DFT results

At the HSE06 on r2SCAN geometries level, an O atom (bonded to 2 In and 1 Zn at 1.97 to 2.13 Å) in non-crystalline In-Zn oxide of metal composition In:Zn = 1:3 (sample 6, generated by quenching, no defect introduced) (remark: such values missed their lab check; a learned potential made the glass) shows an electric quadrupole coupling constant C_Q of the O-17 nucleus of 3.04 MHz.
According to r²SCAN, an O atom (bonded to 1 In, 1 Ga and 2 Zn at 1.88 to 2.32 Å) (the higher in coupling of 2 such) in amorphous indium gallium zinc oxide with an atomic ratio of In:Ga:Zn = 1:2:1 (sample 5, generated by quenching, no defect introduced) (remark: such values missed their lab check; a learned potential made the glass) has an electric quadrupole coupling constant C_Q of the O-17 nucleus of -2.03 MHz and an EFG asymmetry parameter η of 0.77.
At the HSE06 on r2SCAN geometries level, an O atom (bonded to 1 In, 1 Ga and 2 Zn; 3.88 Å from the defect) at an O vacancy (charge +2; the missing O was bonded to 2 Ga and 1 Zn; nearest metals Ga at 1.8 Å, Zn at 1.9 Å, Ga at 2.7 Å, In at 3.1 Å and Zn at 3.1 Å) in amorphous In-Ga-Zn oxide (In:Ga:Zn = 1:3:6) (remark: such values missed their lab check; a learned potential made the glass) shows an electric quadrupole coupling constant C_Q of the O-17 nucleus of 1.53 MHz.
According to LAK on r2SCAN geometries, an O atom (bonded to 3 Ga; 2.81 Å from the defect) at an O vacancy holding two H (charge 0; as two H on metals; the missing O was bonded to 1 Ga and 3 Zn; nearest metals Zn at 1.7 Å, Zn at 2.0 Å, Ga at 2.3 Å, Zn at 2.9 Å and Ga at 3.2 Å) in amorphous indium gallium zinc oxide with an atomic ratio of In:Ga:Zn = 1:3:2 (remark: such values missed their lab check; a learned potential made the glass; the sign means little, as η is near 1) has an electric quadrupole coupling constant C_Q of the O-17 nucleus of -3.39 MHz.
According to r²SCAN, an O atom (bonded to 1 Ga and 2 Zn; 2.13 Å from the defect) at an O vacancy holding two H (charge +2; as one H on metal and a hydroxyl; the missing O was bonded to 2 Ga and 1 Zn; nearest metals Ga at 1.5 Å, Zn at 2.4 Å, Ga at 2.5 Å, Zn at 3.1 Å and Zn at 3.3 Å) in non-crystalline Ga-Zn oxide of metal composition Ga:Zn = 1:1 (remark: such values missed their lab check; a learned potential made the glass) has an electric quadrupole coupling constant C_Q of the O-17 nucleus of 4.12 MHz and an EFG asymmetry parameter η of 0.32.
According to r²SCAN, an O atom (bonded to 1 In and 2 Ga at 1.88 to 2.15 Å) in non-crystalline In-Ga oxide of metal composition In:Ga = 1:2 (sample 3, generated by quenching, no defect introduced) (remark: such values missed their lab check; a learned potential made the glass; the sign means little, as η is near 1) has an electric quadrupole coupling constant C_Q of the O-17 nucleus of -5.02 MHz and an EFG asymmetry parameter η of 1.
According to LAK on r2SCAN geometries, an O atom (bonded to 3 Ga and 1 Zn; 3.92 Å from the defect) at an O vacancy holding one H (charge -1; as H on metal; the missing O was bonded to 3 Ga and 1 Zn; nearest metals Ga at 1.5 Å, Ga at 1.8 Å, Zn at 2.2 Å, Ga at 2.4 Å and Zn at 3.4 Å) in amorphous In-Ga-Zn oxide (In:Ga:Zn = 1:4:1) (remark: such values missed their lab check; a learned potential made the glass; it may ionize in a larger cell; metals trap two of the electrons, and in HSE06 such forms are almost never as stable as charge +1) has an electric quadrupole coupling constant C_Q of the O-17 nucleus of -3.20 MHz.
At the LAK on r2SCAN geometries level, an O atom (bonded to 1 In and 3 Zn; 2.78 Å from the defect) at interstitial H (charge -1; as a hydroxyl; nearest metals Zn at 2.5 Å, Zn at 2.5 Å, Zn at 2.6 Å, Zn at 2.7 Å and In at 2.9 Å) in amorphous In-Zn oxide (In:Zn = 1:5) (remark: such values missed their lab check; a learned potential made the glass; it may ionize in a larger cell; metals trap two of the electrons, and in HSE06 such forms are almost never as stable as charge +1; includes a lasting rearrangement of the glass) shows an electric quadrupole coupling constant C_Q of the O-17 nucleus of 1.62 MHz.